Computed values

Crystal, System, Theory, Remark, Result
"C replacing O, with added H, close to the interface of the a-SiO2/a-InGaZnO4 heterostructure, model no. 2", 6.6 Å into the amorphous InGaZnO4 from interface 1, TASK, one site in one model; the glass itself may hold the carrier; the passivant doesn't stay bonded at the defect; includes a wider rearrangement of the stack; an unsure charge correction; its depth differs with its charge; the same calculation in HSE06 missed its lab check, Fermi level above the amorphous InGaZnO4 VBM at which charge states +7 and -1 have equal formation energy 1.65 eV
V_O with added N near the a-Al2O3/a-InGaZnO4 interface, 0.6 Å into the amorphous Al2O3 from interface 1, HISS, one site in one model; a metastable level in HSE06; the passivant doesn't stay bonded at the defect; the defect moves or rebonds away from this site; includes a wider rearrangement of the stack; its depth differs with its charge; the same calculation in HSE06 missed its lab check, Fermi level above the amorphous InGaZnO4 VBM at which charge states +4 and +3 have equal formation energy 3.44 eV